1. Sb adatom at a close-packed Au(100) step: r2SCAN+rVV10 first-neighbour Au distance at the step foot 2.75 angstrom, Bader net atomic charge at the bottom of the step 0.54 e, absolute value of the Hirshfeld magnetic moment at the step's foot 0.00 μB